First-principles data

Mg3N2 in P63/mmc, (10-10) surface, 6.0 Å film by HSE12 => calculated smallest direct gap 1.672 eV; vs experiment: bulk Mg3N2 (anti-bixbyite, Ia-3): band gap = 2.8 eV
La2Ag3InAl4 in P-4m2, Li(Ag) defect (5-fold site), 1 in 12 by r2SCAN meta-GGA => lattice constant a 4.453 Å, lattice constant c 11.02 Å, mean distance from the doped site to its 5 nearest neighbours 2.600 Å, change in volume per atom 0.006 %
ordered Ge0.625Si0.375 in Amm2, V(Ge)⁰ defect (site 1 of 4), 48-atom cell by r2SCAN meta-GGA => calculated gap between filled and empty levels 0.000 eV
InHBr in C2/m, (001) surface, 13.4 Å film by DFT (PBEsol) => electron affinity 2.96 eV